{"formula": "SnSc6Ge2Te3", "sg": "C2/m, no. 12", "xc": "r²SCAN", "elastic constant (C11) [GPa]": 142, "elastic constant (C12) [GPa]": 28.7, "elastic constant (C13) [GPa]": 31.6, "elastic constant (C22) [GPa]": 119, "elastic constant (C23) [GPa]": 58.3, "elastic constant (C33) [GPa]": 116}
{"formula": "K2Mn(SO4)2·2H2O", "sg": "P-1", "xc": "r2SCAN+U", "elastic constant (C44) [GPa]": 13.7, "elastic constant (C55) [GPa]": 23.7, "elastic constant (C66) [GPa]": 13.0, "elastic constant (C14) [GPa]": 6.0, "elastic constant (C15) [GPa]": -0.4, "elastic constant (C16) [GPa]": -5.6}
{"formula": "Ni4LaGe", "sg": "Cmmm, no. 65", "xc": "r²SCAN", "elastic constant (C11) [GPa]": 211, "elastic constant (C12) [GPa]": 94.9, "elastic constant (C13) [GPa]": 108, "elastic constant (C22) [GPa]": 206, "elastic constant (C23) [GPa]": 113, "elastic constant (C33) [GPa]": 251}
{"formula": "Al2Te2Se", "sg": "Imm2, no. 44", "xc": "r2SCAN+rVV10", "elastic constant (C44) [GPa]": 22.3, "elastic constant (C55) [GPa]": 22.7, "elastic constant (C66) [GPa]": 9.1}
{"formula": "LaRhAs", "sg": "I41md", "xc": "r²SCAN", "elastic constant (C11) [GPa]": 148, "elastic constant (C12) [GPa]": 79.5, "elastic constant (C13) [GPa]": 99.4, "elastic constant (C33) [GPa]": 180, "elastic constant (C44) [GPa]": 28.8, "elastic constant (C66) [GPa]": 36.5}
{"formula": "Cs2Pd3US6", "sg": "Fmmm", "xc": "r2SCAN+rVV10", "elastic constant (C11) [GPa]": 68.5, "elastic constant (C12) [GPa]": 17.2, "elastic constant (C13) [GPa]": 36.2, "elastic constant (C22) [GPa]": 39.4, "elastic constant (C23) [GPa]": 19.7, "elastic constant (C33) [GPa]": 66.1}
{"formula": "Rb3Fe2Cl9", "sg": "P-3m1", "xc": "r2SCAN+U+rVV10", "elastic constant (C11) [GPa]": 49.8, "elastic constant (C12) [GPa]": 16.7, "elastic constant (C13) [GPa]": 11.8, "elastic constant (C33) [GPa]": 45.0, "elastic constant (C44) [GPa]": 11.3, "elastic constant (C14) [GPa]": 2.9}
{"formula": "Mg5FeRh6", "sg": "Immm", "xc": "r²SCAN", "elastic constant (C44) [GPa]": 85.6, "elastic constant (C55) [GPa]": 55.2, "elastic constant (C66) [GPa]": 85.6}
{"formula": "VTe3", "sg": "P21/c", "xc": "r2SCAN+rVV10", "elastic constant (C11) [GPa]": 39.7, "elastic constant (C12) [GPa]": 16.5, "elastic constant (C13) [GPa]": 21.0, "elastic constant (C22) [GPa]": 76.0, "elastic constant (C23) [GPa]": 24.7, "elastic constant (C33) [GPa]": 71.1}
{"formula": "Ru5MnSc4", "sg": "P4/mmm, no. 123", "xc": "r²SCAN", "elastic constant (C11) [GPa]": 273, "elastic constant (C12) [GPa]": 98.9, "elastic constant (C13) [GPa]": 100, "elastic constant (C33) [GPa]": 280, "elastic constant (C44) [GPa]": 63.3, "elastic constant (C66) [GPa]": 61.1}
{"formula": "Sc6C2Sb3", "sg": "I4/mmm", "xc": "r²SCAN", "elastic constant (C11) [GPa]": 166, "elastic constant (C12) [GPa]": 59.4, "elastic constant (C13) [GPa]": 39.3, "elastic constant (C33) [GPa]": 145, "elastic constant (C44) [GPa]": 38.0, "elastic constant (C66) [GPa]": 70.5}
{"formula": "NiZrBN", "sg": "P4/nmm, no. 129", "xc": "r²SCAN", "elastic constant (C11) [GPa]": 384, "elastic constant (C12) [GPa]": 197, "elastic constant (C13) [GPa]": 153, "elastic constant (C33) [GPa]": 537, "elastic constant (C44) [GPa]": 158, "elastic constant (C66) [GPa]": 197}
{"formula": "FeP2O7", "sg": "P21", "xc": "r2SCAN+U", "elastic constant (C46) [GPa]": -5.6}
{"formula": "Hf2O9As2", "sg": "C2/m, no. 12", "xc": "r²SCAN", "elastic constant (C46) [GPa]": 0.4}
{"formula": "TiZrSi4", "sg": "Amm2, no. 38", "xc": "r²SCAN", "elastic constant (C44) [GPa]": 116, "elastic constant (C55) [GPa]": 120, "elastic constant (C66) [GPa]": 132}
{"formula": "Cu3OF5", "sg": "P-1, no. 2", "xc": "r²SCAN", "elastic constant (C44) [GPa]": 37.3, "elastic constant (C55) [GPa]": 56.5, "elastic constant (C66) [GPa]": 49.9, "elastic constant (C14) [GPa]": -3.3, "elastic constant (C15) [GPa]": 10.7, "elastic constant (C16) [GPa]": 15.9}
{"formula": "Cs2Cu2P6O18·8H2O", "sg": "P-1, no. 2", "xc": "r²SCAN", "elastic constant (C24) [GPa]": -0.3, "elastic constant (C25) [GPa]": -1.7, "elastic constant (C26) [GPa]": -5.4, "elastic constant (C34) [GPa]": -3.2, "elastic constant (C35) [GPa]": 0.0, "elastic constant (C36) [GPa]": -4.2}
{"formula": "Gd2CoGe2", "sg": "C2/m", "xc": "r²SCAN", "elastic constant (C44) [GPa]": 68.7, "elastic constant (C55) [GPa]": 53.8, "elastic constant (C66) [GPa]": 68.3, "elastic constant (C15) [GPa]": -10.4, "elastic constant (C25) [GPa]": 2.6, "elastic constant (C35) [GPa]": 3.0}
{"formula": "Zn3AuPt2Hf3", "sg": "P-62m, no. 189", "xc": "r²SCAN", "elastic constant (C11) [GPa]": 249, "elastic constant (C12) [GPa]": 122, "elastic constant (C13) [GPa]": 138, "elastic constant (C33) [GPa]": 170, "elastic constant (C44) [GPa]": 83.5}
{"formula": "Sc2Ge3", "sg": "Immm, no. 71", "xc": "r²SCAN", "elastic constant (C44) [GPa]": 41.4, "elastic constant (C55) [GPa]": 70.9, "elastic constant (C66) [GPa]": 40.7}
{"formula": "AgPtBa2N", "sg": "P4/mmm, no. 123", "xc": "r2SCAN+rVV10", "elastic constant (C11) [GPa]": 97.0, "elastic constant (C12) [GPa]": 22.7, "elastic constant (C13) [GPa]": 38.1, "elastic constant (C33) [GPa]": 234, "elastic constant (C44) [GPa]": 21.8, "elastic constant (C66) [GPa]": 16.4}
{"formula": "PtSr2SbO6", "sg": "C2/m, no. 12", "xc": "r²SCAN", "elastic constant (C11) [GPa]": 164, "elastic constant (C12) [GPa]": 65.4, "elastic constant (C13) [GPa]": 60.7, "elastic constant (C22) [GPa]": 232, "elastic constant (C23) [GPa]": 122, "elastic constant (C33) [GPa]": 265}
{"formula": "Au2Sr5N2", "sg": "C2/m, no. 12", "xc": "r2SCAN+rVV10", "elastic constant (C46) [GPa]": 0.6}
{"formula": "steedeite (Mn2NaH2Si3BO11)", "xc": "r2SCAN+U", "elastic constant (C44) [GPa]": 36.8, "elastic constant (C55) [GPa]": 42.7, "elastic constant (C66) [GPa]": 50.2, "elastic constant (C14) [GPa]": -11.9, "elastic constant (C15) [GPa]": -4.4, "elastic constant (C16) [GPa]": -2.0}
{"formula": "LaCu2Ga5", "sg": "Immm", "xc": "r²SCAN", "elastic constant (C44) [GPa]": 48.6, "elastic constant (C55) [GPa]": 35.5, "elastic constant (C66) [GPa]": 61.7}
{"formula": "AlMnLa2S6", "sg": "P2_1/c, no. 14", "xc": "r²SCAN", "elastic constant (C46) [GPa]": 1.6}
{"formula": "Mo2P", "sg": "P2_1/m, no. 11", "xc": "r²SCAN", "elastic constant (C46) [GPa]": 1.2}
{"formula": "C4H10N3O5P", "sg": "P-1, no. 2", "xc": "r2SCAN+rVV10", "elastic constant (C45) [GPa]": -1.0, "elastic constant (C46) [GPa]": 2.0, "elastic constant (C56) [GPa]": -0.2}
{"formula": "FeCo3Ga2", "sg": "P-3m1", "xc": "r²SCAN", "elastic constant (C11) [GPa]": 354, "elastic constant (C12) [GPa]": 121, "elastic constant (C13) [GPa]": 94.7, "elastic constant (C33) [GPa]": 366, "elastic constant (C44) [GPa]": 90.3, "elastic constant (C14) [GPa]": 38.1}
{"formula": "Ga4CuCo3", "sg": "P4/mmm, no. 123", "xc": "r²SCAN", "elastic constant (C11) [GPa]": 224, "elastic constant (C12) [GPa]": 137, "elastic constant (C13) [GPa]": 136, "elastic constant (C33) [GPa]": 220, "elastic constant (C44) [GPa]": 100, "elastic constant (C66) [GPa]": 103}
{"formula": "Cu2Y2O5", "sg": "C2/m, no. 12", "xc": "r²SCAN", "elastic constant (C46) [GPa]": 24.8}
{"formula": "GaAuMg4", "sg": "P4/mmm, no. 123", "xc": "r²SCAN", "elastic constant (C11) [GPa]": 82.8, "elastic constant (C12) [GPa]": 36.5, "elastic constant (C13) [GPa]": 37.9, "elastic constant (C33) [GPa]": 79.0, "elastic constant (C44) [GPa]": 14.7, "elastic constant (C66) [GPa]": 21.1}